vdW-DF-C09 run on MnBr2 [P42/mnm] (remark: not the ground state) finished: magnetic moment = 1.67 μ_B/atom